Calculated properties

Compound, Space group, System, Functional, Remark, Result
an isolated pair of neutral Ga and Pb atoms, -, lowest electronic state found, scalar-relativistic r2SCAN, -, energy of the second-lowest electron configuration found relative to the lowest at r = 0.35 Å 0.01 eV; energy of the second-lowest electron configuration found relative to the lowest at r = 0.45 Å 0.61 eV; energy of the second-lowest electron configuration found relative to the lowest at r = 0.5 Å 0.16 eV; energy of the second-lowest electron configuration found relative to the lowest at r = 0.6 Å 0.74 eV; energy of the second-lowest electron configuration found relative to the lowest at r = 1 Å 0.46 eV; energy of the second-lowest electron configuration found relative to the lowest at r = 1.1 Å 0.54 eV
dissociation of MoF6* into MoF5* and F* on the Si-terminated (112) surface of tetragonal MoSi2 precovered with 16.9 Si/nm², -, surface cell area 1.24 nm², RPBE//rev-vdW-DF2, "the layer has a lower arrangement that the search missed; the surface itself rearranges; counts from the reactant's rearranged layer; only an estimate, as no saddle converged; the clean surface's value is doubtful; further bonds break past the saddle; the top lies below the separated reactants or products", "TS energy shift, covered minus clean surface, gas-referenced -0.39 eV"
orthorhombic LaCuGe2, Cmcm, "r2SCAN-relaxed structure, c < a < b", r²SCAN, -, areal ballistic conductance for transport normal to the (111) plane 0.306 ×10¹⁵ S/m²
the first transition state in the aqueous cleavage of the Sn-O bond of Sn(OH)3-OSn(OH)3 (a cluster model of SnO2) by HF2⁻, -, "1 further explicit water, etchant at 1 mol/L, a path on which the metal first binds the new group; at this point: Sn-F forms", ωB97M-V/SMD//B3LYP-D4, -, Wiberg bond index (WBI) for the Sn-O bond to the departing group 0.69; net atomic charge of the tin centre from intrinsic atomic orbitals 1.98 e; q_IAO(leaving O) -1.04 e; Wiberg bond order of the Sn–F bond being formed 0.05
"Ir(111), with a quarter layer of O in fcc hollows (2×2)", -, "C atom (bonded to 3 H and C) of intact adsorbed acetic acid, coverage 0.98 per nm²", PBEsol ΔSCF on r2SCAN+rVV10 geometries, "at best metastable, as a reacted form is lower; the hole is probably overscreened in this small cell", BE(C 1s) relative to the Fermi edge with single-line experimental calibration 285.40 eV
4H-SiC, -, "F interstitial defect (F(i)), 4H polytype, charge state +1, point group Cs", HSE06 at r2SCAN's lattice, -, d(F–C) at the defect 1.463 Å
normal Si-Si bond near the interface between Si(001) and Si4O5N2, -, "0.1 Å into the amorphous Si4O5N2 from interface 2, total charge +1, reaction: Si-H-Si → Si-Si + H on a nearby anion", r²SCAN, "one path at one site in one model; an end point may not be fully relaxed; more than one step, with one saddle converged; the products have a lower arrangement; not checked against measurements", barrier height for the reverse reaction 0.88 eV
monolayer H-terminated Si(111) (one H per top Si atom) after adsorbing 3.5 HCl molecules per nm², -, "reaction HCl(g) → HCl(surface, split or whole), 1.15 nm² surface cell", RPA@PBEsol//r2SCAN+rVV10, "r2SCAN+rVV10 missed its lab check on metals; a rebuilt layer, which a real surface needn't reach", ΔE_r averaged over coverage from 0 to this value -0.56 eV